Mg3O8Si2Sn (#12), (100) biaxial strain, ε = +2%; HSE06; length of lattice vector a: 11.47 Å; cell length b: 5.943 Å; cell parameter along the c axis: 5.050 Å; volumetric mass density: 3.638 g/cc; average nearest-neighbor distance: 1.791 Å; distance from oxygen to the closest atom in its first coordination shell: 1.630 Å
CaVIrGe2 (I-4m2); BLYP; magnetization M: 0.15 μ_B/atom
C18H10Cl2O2S2 (#2), ε_[100] = -1.5%, uniaxial; r2SCAN; CBM effective mass: 6.61 mₑ
Hg7Se5Te2 (R3m), +0.75% biaxial strain in the (0001) plane; PET-OMAD-S+D3(BJ) (machine-learned potential); atomic volume: 29.6 A^3/atom
HfSi8Zr3 (#2); HSE12 (remark: doubtful: it includes the strain energy of another functional's geometry); relative energy vs. Cm ordering: 0.054 meV per atom
C6H12As2O8 (#2); HSE06+D3; volumetric mass density: 1.926 g/cc; average nearest-neighbor distance: 1.158 Å; length of lattice vector a: 6.014 Å; cell length b: 6.468 Å; cell parameter along the c axis: 9.389 Å; average first-shell bond length around the As site: 1.513 Å
Ge2LaMnPt (#119), (001) biaxial strain, ε = -2%; PBEsol; length of lattice vector a: 4.126 Å; cell parameter along the c axis: 10.75 Å; volumetric mass density: 9.697 g/cc; average nearest-neighbor distance: 2.628 Å; distance from manganese to the closest atom in its first coordination shell: 2.486 Å; maximum distance from Mn to its first-shell neighbors: 2.488 Å
Al2Ta2Ti (#127); MS-B86bl; atomic volume: 16.8 A^3/atom
Ba3OP2Zn (#123); HSE06; atomic volume: 31.3 A^3/atom
AsLaPt (#109); BEEF-vdW; elastic constant C33: 176.8 GPa; elastic constant C44: 30.53 GPa; Hill-averaged Poisson ratio: 0.341; polycrystalline P-wave velocity: 3.882 km/s; aggregate shear-wave velocity V_S: 1.906 km/s; Debye temperature from elastic wave velocities: 223.2 K
C10H12O8 (#2), external pressure of 6 GPa; HSE06+D3(BJ) (remark: doubtful); m_h* (harmonic average over directions): 3.248 mₑ
HfZr4In (P4/mmm); PBEsol; min. optical phonon freq. at Γ (imag. as negative): 48.13 1/cm
GeSiTi2 (#12), (100) biaxial strain, ε = -1%; r2SCAN; mean density of states in a window of roughly ±0.2 eV centred on E_F: 0.517 states/eV per atom
VIr2Co (Pmmn); r2SCAN; computed band gap: 0.00 eV
MoZn (#139), (100) biaxial strain, ε = +2%; r2SCAN; cell parameter along the c axis: 12.16 Å; volumetric mass density: 8.806 g/cc; average nearest-neighbor distance: 2.644 Å; distance from zinc to the closest atom in its first coordination shell: 2.645 Å; maximum distance from Zn to its first-shell neighbors: 3.166 Å; ε_zz (z normal to the (100) plane): -1.464 %
Ag4In3SbSn2 (#156); SevenNet-l3i5 (machine-learned potential); compression modulus: 55 GPa
Ba2CuO7Si2 (#113), external pressure of 2 GPa; r2SCAN0; computed band gap: 5.18 eV
2H-VTe2 (P63/mmc); r2SCAN+D3(BJ); volumetric mass density: 6.539 g/cc; average nearest-neighbor distance: 2.705 Å; length of lattice vector a: 3.602 Å; cell parameter along the c axis: 13.84 Å; V-site bond length averaged over the 6 nearest neighbours: 2.705 Å
HfSn4Ti5 (#83); HSEsol; computed band gap: 0.00 eV
K3CeAs2S8 (P21/c), on the lattice of K3CeP2S8; HSE06; computed band gap: 2.54 eV
BaO8Pb5Zr (#71); r2SCAN0; computed lowest direct bandgap: 2.580 eV
CoCuRu2Ta4 (#38); PET-OMat-S (machine-learned potential) (remark: without LO-TO splitting); top zone-centre optical mode: 194 1/cm
double perovskite barium magnesium tungstate (#225); r2SCAN; median photon energy of the optical transitions: 8.999 eV
Fe9Hf2Sc (#166); PET-OMat-S (machine-learned potential); atomic volume: 13.5 A^3/atom